Task: estimate the DFT (PBEsol) result for the point defect Hf_Ti in CuMoTi in P4/nmm (substitution level 1/8).
Answer: substitution energy 0.16 eV

Task: estimate the r2SCAN+SOC result for B substituting for C (next to 3 Ta and 3 Ti) in TaTi2C3 in P-3m1 (1 in 12).
Answer: substitution energy 0.63 eV

Task: estimate the DFT (PBEsol) result for vanadium replacing tantalum in β-lithium orthotantalate in C2/c (substitution level 1/4).
Answer: substitution energy 1.80 eV

Q: What does PET-OMat-S (machine-learned potential) give for the point defect N_Ge (site 2 of 4) in Ge₅Sn in C222₁ (substitution level 1/20)?
A: The substitution energy is 1.90 eV.

Task: estimate the PBEsol+D3 result for the point defect Pb_Ge (site 2 of 2) in BeGe₂N₄Zn in I4̄ (substitution level 1/10) (remark: doubtful: it includes the strain energy of another functional's geometry).
Answer: substitution energy 3.06 eV

Q: What does DFT (PBEsol) give for the point defect Zn_Mg in CaMgP in I4/mmm (substitution level 1/10)?
A: The substitution energy is 0.41 eV.

Task: estimate the AM05 result for the point defect Pb_Si (site 8 of 10) in GeSi₁₀Sn in Pmm2 (substitution level 1/20) (remark: doubtful: it includes the strain energy of another functional's geometry).
Answer: substitution energy 1.14 eV

Task: estimate the hybrid DFT (HSE06) result for the point defect Cd_Zn (site 4 of 5) in zinc oxide (ZnO) in P3m1 (substitution level 1/15) (remark: doubtful: it includes the strain energy of another functional's geometry).
Answer: substitution energy 1.23 eV

Q: What does DFT (PBEsol) give for the point defect Te_B in cubic boron phosphide (substitution level 1/27)?
A: The substitution energy is 7.14 eV.

Task: estimate the hybrid DFT (HSE06) result for Rh substituting for Nb in Ca2Nb2O7 in Fd-3m (1 in 8) (remark: doubtful: it includes the strain energy of another functional's geometry).
Answer: substitution energy 8.94 eV

Task: estimate the SevenNet-0 (machine-learned potential) result for the point defect F_O (next to 2 Ir) in pyrochlore yttrium iridate (substitution level 1/28).
Answer: substitution energy -0.59 eV

Task: estimate the DFT (PBEsol) result for Ti substituting for Sn in alpha-Sn in Fd-3m (1 in 32).
Answer: substitution energy 1.93 eV

Task: estimate the DFT (r2SCAN) result for Li substituting for Mg (4-fold site) in Mg2Ge in P31m (1 in 18).
Answer: substitution energy -0.26 eV

Q: What does DFT (r2SCAN) give for the point defect Ti_Y (site 2 of 2) in CaO₆Y₂Zr in R3 (substitution level 1/8)?
A: The substitution energy is 2.67 eV.

Task: estimate the hybrid DFT (HSE06) result for the point defect Au_Mg (4-fold site) in MgO₄V₂ in R3m (substitution level 1/4).
Answer: substitution energy 7.34 eV

Q: What does WC give for S substituting for P (site 1 of 2) in hexagonal ZrP in P63/mmc (1 in 16) (remark: doubtful: it includes the strain energy of another functional's geometry)?
A: The substitution energy is -0.42 eV.

Q: What does DFT (PBEsol) give for Al substituting for Zn in Ti2RuZn in P4/mmm (1 in 8)?
A: The substitution energy is -0.27 eV.

Task: estimate the rVV10 result for the point defect P_Se (site 3 of 3) in Hf₂SSe₅Sn in Cm (substitution level 1/30).
Answer: substitution energy 1.79 eV

Q: What does vdW-DF2 give for Al substituting for Ga in MgAu2Ga in P63/mmc (1 in 8) (remark: doubtful: it includes the strain energy of another functional's geometry)?
A: The substitution energy is -0.68 eV.

Q: What does DFT (r2SCAN) give for the point defect Zn_Ta (6-fold site) in B₂Ta₃ in P4/mbm (substitution level 1/18)?
A: The substitution energy is 3.78 eV.

Task: estimate the hybrid DFT (HSE06) result for Al substituting for Ge in α-ThSi2-type LaGe2 in I41/amd (1 in 20).
Answer: substitution energy -0.08 eV

Task: estimate the DFT (r2SCAN) result for the point defect Rb_Cs in CsH₄KPd in I4̄m2 (substitution level 1/4).
Answer: substitution energy -0.11 eV

Task: estimate the r2SCAN+rVV10+SOC result for the point defect I_Te in HfSe₃TaTe in P3m1 (substitution level 1/4).
Answer: substitution energy -0.70 eV

Task: estimate the optB86b-vdW result for the point defect Ir_Cr in cubic Laves phase Cr₂Ta (substitution level 1/16) (remark: doubtful: it includes the strain energy of another functional's geometry).
Answer: substitution energy -0.61 eV

Q: What does PET-OMat-S (machine-learned potential) give for In substituting for Zn in Hf3Pd3Zn2 in P63/mcm (1 in 8)?
A: The substitution energy is 0.13 eV.

Task: estimate the MACE-MPA-0 (machine-learned potential) result for the point defect Sr_Na in α-sodium monouranate (substitution level 1/8).
Answer: substitution energy -2.53 eV

Q: What does DFT-LDA give for the point defect Cd_Si in β-silicon nitride in P6₃/m (substitution level 1/18) (remark: doubtful: it includes the strain energy of another functional's geometry)?
A: The substitution energy is 8.69 eV.

Q: What does r2SCAN+D3(BJ) give for the point defect Sn_Ta in fergusonite yttrium tantalate in C2/c (substitution level 1/4) (remark: doubtful: it includes the strain energy of another functional's geometry)?
A: The substitution energy is 7.24 eV.

Task: estimate the DFT (r2SCAN) result for Ag substituting for Al in rhombohedral BiAlO3 in R3c (1 in 8).
Answer: substitution energy 9.68 eV

Q: What does hybrid DFT (HSE06) give for the point defect As_Si in CaRhSi in P4/nmm (substitution level 1/8)?
A: The substitution energy is -0.25 eV.

Q: What does DFT (PBEsol) give for the point defect Pb_Rh in L12 Rh₃Ta (substitution level 1/24)?
A: The substitution energy is 1.94 eV.

Q: What does r2SCAN+rVV10 give for the point defect Pd_Pt in As₂Ba₆Pt in P1̄ (substitution level 1/4) (remark: doubtful: it includes the strain energy of another functional's geometry)?
A: The substitution energy is 0.76 eV.